compound	symmetry	observed	method	result
sperrylite (PtAs2)	-	density 10.6 g/cm³ (sperrylite), a = 5.968 Å (pyrite, 298 K, X-ray diffraction)	DFT-PBEsol	density 10.70 g/cc; average nearest-neighbour interatomic distance 2.451 angstrom; lattice constant a 5.983 angstrom; mean As NN distance 2.428 angstrom
GaInZnPd4Sc	Immm, No. 71	-	DFT-r2SCAN	density 9.378 g/cc; average nearest-neighbour interatomic distance 2.704 angstrom; lattice constant a 6.272 angstrom; unit-cell parameter b 6.372 angstrom; c lattice constant 12.77 angstrom; average nearest-neighbor distance around Ga (CN = 8) 2.670 angstrom
Pb2SnSr3Ba3Ge3	C2, No. 5	-	DFT-r2SCAN	density 5.645 g/cc; average nearest-neighbour interatomic distance 3.159 angstrom; lattice constant a 10.31 angstrom; unit-cell parameter b 12.24 angstrom; c lattice constant 6.790 angstrom; lattice angle β of the conventional cell 101.7 °
PbCo11Si4	Pm-3m, No. 221	-	DFT-PBEsol	density 8.980 g/cc; average nearest-neighbour interatomic distance 2.387 angstrom; lattice constant a 5.635 angstrom; average nearest-neighbor distance around Si (CN = 8) 2.442 angstrom; average nearest-neighbor distance around Pb (CN = 8) 2.548 angstrom
Fe5Si2Ge	I4/mmm	-	DFT-PBEsol	density 7.964 g/cc; average nearest-neighbour interatomic distance 2.399 angstrom; lattice constant a 5.549 angstrom; c lattice constant 5.526 angstrom; average nearest-neighbor distance around Si (CN = 8) 2.399 angstrom; average nearest-neighbor distance around Ge (CN = 8) 2.399 angstrom
Ti3Ni4Ge4	Immm	-	DFT-r2SCAN	density 7.370 g/cc; average nearest-neighbour interatomic distance 2.422 angstrom; lattice constant a 3.778 angstrom; unit-cell parameter b 6.434 angstrom; c lattice constant 12.40 angstrom; average nearest-neighbor distance around Ti (CN = 6) 2.733 angstrom
GaAl3As2PBi	Cm, No. 8	-	DFT-HSE06	density 4.622 g/cc; average nearest-neighbour interatomic distance 2.465 angstrom; lattice constant a 8.189 angstrom; unit-cell parameter b 8.200 angstrom; c lattice constant 5.783 angstrom; lattice angle β of the conventional cell 90.09 °
WSrO3	Imma, No. 74	-	DFT-PBEsol	density 8.484 g/cc; lattice constant a 5.611 angstrom; unit-cell parameter b 7.936 angstrom; c lattice constant 5.616 angstrom; average nearest-neighbor distance around W (CN = 6) 1.986 angstrom